First-principles data

- layer of chlorine atoms adsorbed on the silicon-terminated (021) face of ZrSi$_2$ (indexed with c < a < b), 0.92 nm² cell: rev-vdW-DF2 (remark: not checked against measurements) adsorbate formation energy averaged over the layer, 1.1 nm⁻², with the chemical potential set by Cl$_2$(g) -2.53 eV, adsorbate formation energy averaged over the layer, 3.3 nm⁻², with the chemical potential set by Cl$_2$(g) -2.50 eV, adsorbate formation energy averaged over the layer, 4.4 nm⁻², with the chemical potential set by Cl$_2$(g) -2.35 eV, adsorbate formation energy averaged over the layer, 5.5 nm⁻², with the chemical potential set by Cl$_2$(g) -2.24 eV, adsorbate formation energy averaged over the layer, 6.6 nm⁻², with the chemical potential set by Cl$_2$(g) -2.18 eV
- amorphous InGaZnO4 with 6.9 OH per nm², surface Zn atom (bonded to 3 O, and to Cl of the adsorbate; 0.9 Å below the adsorbate-free surface's top heavy atom) beside intact adsorbed TaCl5, coverage 0.86 per nm²: PBEsol ΔSCF on r2SCAN+rVV10 geometries (remark: its lab check passed, but had no case like this; one small patch, and a learned potential made the glass; the surface is metastable, as it has a lower form; at best metastable, as a reacted form is lower; a bond of the surface opens) Zn 2p3/2 chemical shift referenced to the substrate's own Zn 2p3/2 line 0.44 eV
- neutral Be atom interacting with a neutral P atom in vacuum, lowest electronic state found, relative to the separate atoms: scalar-relativistic CCSD(T) (remark: not checked against measurements) interaction energy at a separation of 0.07 Å 7858.1 eV, interaction energy at a separation of 0.1 Å 4682.9 eV, interaction energy at a separation of 0.125 Å 3295.2 eV, interaction energy at a separation of 0.15 Å 2436.9 eV, interaction energy at a separation of 0.2 Å 1486.1 eV, interaction energy at a separation of 0.25 Å 998.8 eV
- neutral Ge–Si bond hydrolysis in GeH(SiH$_3$)(OH)–SiH$_3$ (SiGe cluster model) in water, 3 further explicit waters, in pure water, an alternative to the lowest path found, direct path with no adduct: r2SCAN-D4/SMD//B3LYP-D4 (remark: this method missed its lab check; rough, as a constrained structure stands in for a saddle; ωB97M-V's barriers for Ge and SiGe are far above those from measured etch rates) overall free-energy barrier ΔG‡ (25 °C, largest climb from the reactants or any earlier minimum) 160.3 kJ mol⁻¹
- the reaction Mo(CH2CHCHCH2)3(g) + 12 H2O2(g) → Mo(s) + 12 CO2(g) + 21 H2(g): rev-vdW-DF2 (remark: this method missed its lab check, putting depositions too far uphill) electronic energy of reaction -31.41 eV, ΔG at 200 °C with each gas at 1 bar -46.65 eV, ΔG at 300 °C with each gas at 1 bar -49.01 eV, ΔG at 400 °C with each gas at 1 bar -51.40 eV
- Si dangling bond (backed by three Si) near the interface of SiO2 on Si(001) under 1.5% biaxial compression, 0.9 Å into the Si from interface 2: TASK (remark: one site in one model; the same calculation in HSE06 failed its lab check) energy of the 0/-1 charge transition level above the valence-band maximum of silicon 0.62 eV
- polar orthorhombic (Pca21) Hf0.5Zr0.5O2 with Ca on 6.25% of the cation sites and W on 6.25% of the cation sites, stress-free, one quasi-random Hf14Zr14Ca2W2O64 cell: r2SCAN+rVV10 volume per cation 33.63 Å3, avg. polar displacement of anions vs. ideal fluorite lattice sites 0.281 Å
- Ta (space group Im$\bar{3}$m, cubic), free-standing [100] nanowire (d = 1.06 nm), 16 atoms per repeat: RPBE on rescaled r2SCAN geometries (remark: this method missed its lab check on elements' work functions; run without spin, though it may be magnetic) electron work function 3.88 eV